DFT results

When Rb2LiMnH6 in P-3m1 is calculated with HSE06 hybrid DFT, the calculated band gap is 2.85 eV.

Experiment gives Cu2ZnSiTe4 (stannite, I-42m) a band gap of 1.47 eV (300 K, direct). When Cu2ZnSiTe4 in I-4 is calculated with HSE06+D3, the calculated band gap is 1.46 eV.

When BaAl2Sb2O7 in R32 is calculated with HSE06 hybrid DFT, the calculated band gap is 4.44 eV.

When Sc2TeSe2 in C2/m is calculated with r2SCAN meta-GGA, the calculated band gap is 0.34 eV.

When CuFe2V3O12 in P-1 is calculated with r2SCAN+U, the calculated band gap is 0.87 eV.

In experiments on SrBi2O6 (P-31m), the optical gap is 2.0 eV (diffuse reflectance). When SrBi2O6 in P-31m is calculated with G0W0 with spin-orbit coupling, the calculated band gap is 3.12 eV.

When BeGaPSe in R3m is calculated with HSE06 hybrid DFT, the calculated band gap is 2.35 eV.

We ran HSE06 hybrid DFT on half-Heusler TiPtSn and found that its calculated band gap is 1.33 eV.